Computed values

formula; symmetry; functional; shear modulus [GPa]; E [GPa]
Mg3HfBe2B26; P-1; r2SCAN+rVV10; 179; 408
Ir2Co; No. 194; LDA; 210; 525